compound & symmetry & case & method & work function φ [eV] \\
\hline
Pd$_2$CoFe & #139 & (100)-oriented surface, thickness t = 3.7 Å & PBEsol+SOC & 4.8 \\
Ti4InSbN2 & P-6m2 & (11-20) surface, 7.9 Å film & r²SCAN+D3(BJ)-ATM & 3.7 \\
ZnCaBa & #107 & (100)-oriented surface, thickness t = 13.5 Å & vdW-DF3-opt2 & 3.0 \\
TiTa2Ru4Al & P4/mmm & (110) surface, 6.6 Å film & PBEsol & 4.7 \\
Ca$_5$Sr$_3$ & #166 & (11$\bar{2}$0)-oriented surface, thickness t = 6.0 Å & PBEsol & 2.7 \\
Al$_4$Sc$_5$La & #123 & (101)-oriented surface, thickness t = 13.2 Å & rev-vdW-DF2 & 3.6 \\
Ir$_2$O$_2$F$_3$ & #15 & (001)-oriented surface, thickness t = 13.6 Å & r²SCAN & 6.0 \\
Pd$_4$P & #88 & (110)-oriented surface, thickness t = 3.6 Å & r²SCAN+rVV10 & 4.8 \\
GaAgSc & #194 & (11$\bar{2}$0)-oriented surface, thickness t = 6.7 Å & r²SCAN & 4.4 \\
Nb$_2$Ti$_3$C$_4$ & #12 & (001)-oriented surface, thickness t = 19.6 Å & r²SCAN+SOC & 3.4 \\
ZnCoRuTa & #216 & (110)-oriented surface, thickness t = 4.2 Å & r²SCAN+rVV10 & 4.8 \\
BaY2Ag3 & P4/mmm & (110) surface, 10.5 Å film & r²SCAN & 2.8 \\